DFT (PBEsol) run on Fe3Pt3Sb2As in No. 174 (remark: doubtful: it includes the strain energy of another functional's geometry) finished: energy relative to the composition-weighted average of FePtAs and FePtSb in their P-62m forms = 7.458 meV/atom